Hf0.5Zr0.5O2/SiO2 on Si(001), Hf atom (bonded to 5 O at 1.91 to 2.18 Å; 3.5 Å from the defect's centre; 2.8 Å into the amorphous Hf0.5Zr0.5O2 from the SiO2/Hf0.5Zr0.5O2 interface nearest the channel's lower face) at interstitial H (charge +1; 1.0 Å into the amorphous Hf0.5Zr0.5O2 from the SiO2/Hf0.5Zr0.5O2 interface nearest the channel's lower face) in a stack by r²SCAN ΔSCF on HSE06 geometries (remark: atoms' shifts narrowly missed their lab check; one small model of the interface; a final state kept from drawing electrons into an empty level; the frozen core made Hf's shifts 21% too large in test molecules) → core-level Hf 4f binding-energy shift (relative to the mean line inside the amorphous Hf0.5Zr0.5O2 without the defect) 0.20 eV
amorphous HfO₂ on an amorphous SiO₂ substrate, Hf atom (bonded to 8 O at 2.04 to 2.34 Å; 3.2 Å from the defect's centre; 2.0 Å into the amorphous HfO2 from the interface) at interstitial O (charge 0; 3.4 Å into the amorphous HfO2 from the interface) in a stack by r²SCAN ΔSCF on HSE06 geometries (remark: atoms' shifts narrowly missed their lab check; one small model of the interface; the frozen core made Hf's shifts 21% too large in test molecules) → core-level Hf 4f binding-energy shift (relative to the mean line inside the amorphous HfO2 without the defect) 0.22 eV
HfO₂/SiO₂ (IL)/Si(001), Hf atom (bonded to 5 O at 1.96 to 2.18 Å; 0.7 Å into the amorphous SiO2 from the SiO2/HfO2 interface nearest the channel's upper face) in a stack by HSE06 ΔSCF (remark: atoms' shifts narrowly missed their lab check; one small model of the interface; a final state kept from drawing electrons into an empty level; the frozen core made Hf's shifts 21% too large in test molecules; includes this model's interface dipole) → core-level Hf 4f binding-energy shift (relative to the mean line inside the amorphous HfO2) 0.68 eV
(100)-oriented orthorhombic Hf₀.₅Zr₀.₅O₂ on amorphous SiO₂, Hf atom (bonded to 6 O at 1.96 to 2.82 Å and 1 H at 1.98 Å; bonded to the added H; 1.3 Å into the orthorhombic Hf0.5Zr0.5O2 from the interface) at an O vacancy with added H (charge +1; 0.4 Å into the orthorhombic Hf0.5Zr0.5O2 from the interface) in a stack by r²SCAN ΔSCF on HSE06 geometries (remark: atoms' shifts narrowly missed their lab check; one small model of the interface; the alloy is an ordered stand-in; includes a wider rearrangement of the stack; the frozen core made Hf's shifts 21% too large in test molecules) → core-level Hf 4f binding-energy shift (relative to the same atom without the defect) 0.06 eV
wurtzite AlN in P63mc, C on N's site next to Hf on Al's site, charge 0, atom: Hf with 1 C at 2.03 Å and 4 N at 2.05 to 2.93 Å, part of the defect by PBEsol ΔSCF on r²SCAN geometries (remark: such values missed their lab check, which had only other elements; the frozen core may make Hf's shifts 10 to 20% too large) → core-level Hf 4f binding-energy shift (relative to Hf on Al's site at charge +1) -1.27 eV
HfO2 on GaN(0001), Hf atom (bonded to 7 O at 1.96 to 2.69 Å; 2.3 Å from the defect's centre; 2.0 Å into the amorphous HfO2 from the interface at the Ga face (0001) of GaN) at an O vacancy (charge +2; 2.5 Å into the amorphous HfO2 from the interface at the Ga face (0001) of GaN) in a stack by r²SCAN ΔSCF on HSE06 geometries (remark: atoms' shifts narrowly missed their lab check; one small model of the interface; the frozen core made Hf's shifts 21% too large in test molecules) → core-level Hf 4f binding-energy shift (relative to the same atom without the defect) 0.80 eV
amorphous HfO₂ on an amorphous In₃GaZn₂O₈ substrate, Hf atom (bonded to 5 O at 2.00 to 2.19 Å and 1 N at 2.17 Å; bonded to the added N; 1.5 Å into the amorphous HfO2 from the interface) at N on O's site with added H (charge 0; 0.9 Å into the amorphous In3GaZn2O8 from the interface) in a stack by PBEsol ΔSCF on HSE06 geometries (remark: atoms' shifts narrowly missed their lab check; one small model of the interface; the frozen core made Hf's shifts 21% too large in test molecules) → core-level Hf 4f binding-energy shift (relative to the mean line inside the amorphous HfO2 without the defect) -0.33 eV, initial-state part of the Hf 4f shift (relative to the mean line inside the amorphous HfO2 without the defect) -0.34 eV, final-state (screening) part of the Hf 4f shift (relative to the mean line inside the amorphous HfO2 without the defect) 0.01 eV
amorphous HfO₂ on an amorphous InGaZn₄O₇ substrate, Hf atom (bonded to 6 O at 1.98 to 2.15 Å; 2.5 Å from the defect's centre; 1.2 Å into the amorphous HfO2 from the interface) at an O vacancy with added H (charge +3; 1.0 Å into the amorphous HfO2 from the interface) in a stack by r²SCAN ΔSCF on HSE06 geometries (remark: atoms' shifts narrowly missed their lab check; one small model of the interface; includes a wider rearrangement of the stack; atoms move off their sites; the passivant doesn't stay bonded at the defect; the frozen core made Hf's shifts 21% too large in test molecules) → core-level Hf 4f binding-energy shift (relative to the same atom without the defect) 0.33 eV
hexagonal lanthanum(III) oxide, hafnium–strontium defect pair (HfLa–SrLa), charge -2, on the O site with 4 La at 2.37 to 2.45 Å, atom: Hf with 6 O at 2.08 to 2.18 Å, part of the defect by HSE06 ΔSCF on r²SCAN geometries (remark: such values missed their lab check, which had only other elements; the frozen core may make Hf's shifts 10 to 20% too large) → core-level Hf 4f binding-energy shift (relative to Hf on La's site at charge +1) -0.68 eV
rhombohedral LaAlO3 in R-3c, Hf on Al's site next to Si on Al's site, charge +2, atom: Hf with 6 O at 2.01 to 2.06 Å, part of the defect by HSE06 ΔSCF on r²SCAN geometries (remark: such values missed their lab check, which had only other elements; the frozen core may make Hf's shifts 10 to 20% too large) → core-level Hf 4f binding-energy shift (relative to Hf on Al's site at charge +1) 0.22 eV